Formula & Space group & System & Method & Remark & Result \\
\hline
wurtzite AlN & P6$_3$mc, hexagonal & pair made of Ga on the Al site and Li on the Al site, charge +1, spin 3/2, about Cs symmetry, nucleus: Al with 4 N at 1.87 to 1.90 Å, 1.9 Å from the atom with the most spin, mean of 2 alike & DD-PBE0 on HSE06 geometries & the isotropic part lacks core polarization & isotropic ²⁷Al hyperfine coupling a -9.01 MHz; axial ²⁷Al hyperfine coupling b (A∥ = a + 2b) 0.40 MHz \\
GeSe$_2$ in non-crystalline form & - & reaction Se-Se + H2S → Se-SH + H-Se of one molecule with one Se-Se bond, at one 2.36 Å bond picked as typical, with the attacked Se bonded to 1 Ge and 1 Se, and the leaving Se to 1 Se and 1 Ge at an angle of 101° to the bond, at the transition state & r2SCAN+rVV10 & a learned potential made the glass; other bonds change too; the highest of 2 saddles; a higher saddle may lie on the way & Bader charge of the attacked Se -0.19 e; Bader charge of the leaving Se 0.12 e; Bader charge of the molecule's S -0.27 e; Bader charge of the transferred H 0.01 e \\
interstitial O in amorphous In-Ga-Zn oxide (In:Ga:Zn = 2:3:1) & - & mean over sites & HSE06 (relaxed in HSE06) & a learned potential made the glass; not checked against measurements; it may sooner change its charge at most sites; a lower hop is often missed & lowest single-hop barrier (charge 0, the O-O bond passes to another pair of O) 1.42 eV \\
reaction TiCp2(NH)* → TiCp2* + NH* on N/Ti-terminated TiN(100) & - & - & r2SCAN+rVV10//rev-vdW-DF2 & this method puts whole depositions too far uphill & reaction energy (each species adsorbed separately) 2.11 eV \\
m-ZrO$_2$ & - & pair made of N on the O site and Y on the Zr site, charge -1, spin 1/2, on the O site with 4 Zr at a mean 2.21 Å, about C1 symmetry, nucleus: Y with 6 O at 2.15 to 2.34 Å and 1 N at 2.46 Å, part of the defect, 2.46 Å from the atom with the most spin & PBEsol on HSE06 geometries & this charge is never the stable one & net spin on the atom (in its Voronoi cell) 0.030 electrons \\
Ru(0001) surface with a monolayer of hydrogen adsorbed at fcc hollow sites & - & Si atom (in C8H23N2Si; bonded to 2 H and 2 N, and to 2 Ru of the surface) of reacted SiH2(NEt2)2 (turned into C8H23N2Si (with H from the slab, on Ru)), areal coverage of 0.63 per square nanometer & r2SCAN ΔSCF on r2SCAN+rVV10 geometries & not checked against measurements; other products may be lower & core-level Si 2p3/2 binding-energy shift (relative to Si bonded to 2 H and 2 N in gaseous SiH2(NEt2)2, after adding the adsorbate-free surface's work function) 0.01 eV; initial-state part of the Si 2p3/2 shift (relative to Si bonded to 2 H and 2 N in gaseous SiH2(NEt2)2, after adding the adsorbate-free surface's work function) 2.78 eV; final-state (screening) part of the Si 2p3/2 shift (relative to Si bonded to 2 H and 2 N in gaseous SiH2(NEt2)2, after adding the adsorbate-free surface's work function) -2.77 eV \\
wz-AlN:B,Gd with 4.17% B and 4.17% Gd as percentages of all cation sites & - & zero stress, single Al$_{44}$B$_2$Gd$_2$N$_{48}$ SQS, homogeneous polarization switching via the nonpolar h-BN-like phase & DFT (r2SCAN) & not checked against measurements & switching barrier 281.9 meV per formula unit; energy of the reversed state relative to the start, with the dopants left in place -7.9 meV per formula unit \\
amorphous GaZnO_x (Ga/Zn = 2/1) & - & O atom (neighbours Ga at 1.85 Å (which has 2 O), Zn at 1.96 Å (4 O), Zn at 2.02 Å (4 O); 3.02 Å from the defect) at an O vacancy holding one H (charge 0; as H on metal; the missing O was bonded to 2 Ga and 1 Zn; nearest metals Zn at 1.7 Å, Ga at 2.1 Å, Ga at 2.5 Å, Ga at 3.0 Å and Ga at 3.2 Å) & HSE06 on r2SCAN geometries & a learned potential made the glass; it may ionize in a larger cell; this form is never the stable one in HSE06 & net s spin on the atom (in its PAW sphere) 0.009 electrons; net p spin on the atom (in its PAW sphere) 0.073 electrons \\
AlMe2(OiPr) adsorbed on aminated monoclinic HfO2(001), with 3.8 bridging NH2 and 3.8 bridging OH per nm² & - & adsorbed as the whole molecule, 0.95 per square nanometre & r2SCAN+rVV10 & the surface is metastable, as it has a lower form & deformation energy of the surface 0.67 eV; deformation energy of the adsorbate 1.01 eV; interaction energy of the deformed adsorbate and surface -4.13 eV; nonlocal dispersion term of the adsorption energy -0.63 eV \\
the gas-phase oxidative addition Ru(cod)(CO)2 + H2O → RuH(cod)(OH)(CO)2 & - & cod: 1,5-cyclooctadiene & ωB97X-D3(BJ) & - & activation entropy at 298 K and 1 bar (from separated reactants, singlet path) -162.1 J/(mol K); zero-point contribution to the activation enthalpy (from separated reactants, singlet path) 0.0 kJ/mol \\
WC (tungsten carbide) & P$\bar{6}$m2, hexagonal & Ar interstitial, ground-state site, source gas: Ar & r2SCAN+rVV10 on rescaled r2SCAN geometries & not checked against measurements; the small cell strains the interstitial, raising its energy & solution energy (without zero-point energy) 16.43 eV; solution energy (with zero-point energy from r2SCAN) 16.50 eV \\
NH$_2$/NH-terminated β-Si$_3$N$_4$(0001) (6.0 NH$_2$ nm⁻², 6.0 NH nm⁻²) & - & band of the bend of NH bonded to two Si (the highest in wavenumber of 3 such; one mode per cell) at the reacting site after the step N-H* + HfBr4 → N-HfBr3* + HBr, lateral cell size 1.5 nm² & DFT (PBEsol) & not checked against measurements; the product may have lower forms; rough, from few k-points & infrared intensity (per cell, summed over both in-plane directions) 370 km/mol \\